Computed values

We ran PBEsol on SnHg2ZnS4 [I-42m] and found that its static k value is 19.3.
We ran PBEsol on Ra2NaO6Br [Fm-3m, cubic] (remark: doubtful) and found that its static k value is 12.5.
When PdSrF6 [Fm-3m, cubic] ((001)-plane biaxial strain: +1%) is calculated with r2SCAN, the static k value is 4.3.
We ran PBEsol on Ga2Ca3As4 [C2/c, monoclinic] (remark: doubtful) and found that its static k value is 22.5.
We ran PBEsol on Hg2CdMg3S6 [C2/m, monoclinic] and found that its static k value is 8.8.
When TiSiC2 [P3m1, trigonal] is calculated with PBEsol (remark: doubtful), the static k value is 23.4.
We ran PBEsol on HgPbNa2Cl6 [R3, rhombohedral] and found that its static k value is 12.4.
We ran r2SCAN on Bi2OSe2 [Cmc21, orthorhombic] and found that its static k value is 74.7.